DFT results

With PET-OMat-S (machine-learned potential), we obtain for Zr2NbVN4 (Pmm2, orthorhombic) a lowest ω_opt(Γ) (< 0 if imaginary) of 133.0 cm-1.